First-principles data

tetragonal LaNiBN (space group P4/nmm, No. 129), (100) surface, d_slab = 7.4 Å by WC (remark: doubtful: it includes the strain energy of another functional's geometry) => surface energy per unit area 1.9 J/m²
tetragonal SrAuCuGe2 (space group I-4m2, No. 119), (100) surface, d_slab = 10.9 Å by PET-OMat-S (machine-learned potential) => surface energy per unit area 0.8 J/m²
rhombohedral ScZr3Ru4 (space group R-3m, No. 166), (10-10) surface, d_slab = 6.6 Å by vdW-DF-C09 (remark: doubtful: it includes the strain energy of another functional's geometry) => surface energy per unit area 2.9 J/m²
hexagonal SrCuBi (space group P63/mmc, No. 194), (11-20) surface, d_slab = 4.6 Å by r2SCAN+D3(BJ)-ATM+SOC => surface energy per unit area 0.8 J/m²
BaAs2P (space group C2/m), (001) surface, 4.5 Å film by PET-OMat-S (machine-learned potential) => surface energy per unit area 0.3 J/m²
cubic Ba2YOsO6 (space group Fm-3m, No. 225), (110) surface, d_slab = 5.9 Å by r2SCAN (remark: not the ground state) => surface energy per unit area 1.5 J/m²
monoclinic NaMn3O6 (space group C2/m, No. 12), (100) surface, d_slab = 9.4 Å by LDA+U (remark: doubtful: it includes the strain energy of another functional's geometry) => surface energy per unit area 1.0 J/m²
trigonal TiNb3C2P2 (space group P3m1, No. 156), (11-20) surface, d_slab = 6.5 Å by r2SCAN => surface energy per unit area 2.6 J/m²
hexagonal MgTi4InN2 (space group P-6m2, No. 187), (11-20) surface, d_slab = 4.6 Å by SevenNet-0 (machine-learned potential) => surface energy per unit area 1.6 J/m²
tetragonal Pd2Ni (space group I4/mmm, No. 139), (100) surface, d_slab = 6.8 Å by optB88-vdW (remark: doubtful: it includes the strain energy of another functional's geometry) => surface energy per unit area 2.0 J/m²
orthorhombic RbAg2Cl3 (space group Immm, No. 71), (100) surface, d_slab = 8.5 Å by PBEsol => surface energy per unit area 0.2 J/m²
tetragonal Tl2MnSnTe4 (space group I-42m, No. 121), (100) surface, d_slab = 8.4 Å by PBEsol (remark: not the ground state) => surface energy per unit area 0.2 J/m²
Mg3Ag3Zn2 (space group Immm), (100) surface, 5.0 Å film by HSEsol (remark: doubtful: it includes the strain energy of another functional's geometry) => surface energy per unit area 1.2 J/m²
tetragonal ScRu4Sn6 (space group I-42m, No. 121), (001) surface, d_slab = 4.9 Å by PBEsol => surface energy per unit area 1.6 J/m²
YRhPdIn (space group F-43m), (110) surface, 9.4 Å film by HISS (remark: doubtful: it includes the strain energy of another functional's geometry) => surface energy per unit area 1.1 J/m²
InSnBi (space group I4mm), (100) surface, 5.4 Å film by SOGGA (remark: doubtful: it includes the strain energy of another functional's geometry) => surface energy per unit area 0.4 J/m²